At the revTPSS level, Ti3Sn (space group Pm-3n) (remark: doubtful: it includes the strain energy of another functional's geometry) shows a heat of formation of -0.38 eV atom⁻¹.